PBEsol run on ordered Ta₀.₂₅Nb₁.₇₅O₃ (space group R3) finished: mixing enthalpy with respect to R-3 Nb₂O₃ and R-3 Ta₂O₃ = -17.74 meV atom⁻¹